First-principles data

compound & symmetry & system & functional & result \\
\hline
CuPd$_2$V & #69 & point defect $\mathrm{Cr_{V}}$, 1 out of 8 & r²SCAN & length of lattice vector a 5.452 Å; b-axis length 5.461 Å; c 7.415 Å; average of the 12 shortest interatomic distances from the doping site 2.706 Å; volume change per atom 0.179 % \\
PtCo$_2$Fe & - & (100) thin film, ~7 Å thick & PBEsol & length of lattice vector a 3.621 Å; b-axis length 7.282 Å; average distance from each atom to its closest neighbor 2.458 Å; thickness between the outermost atoms 5.518 Å \\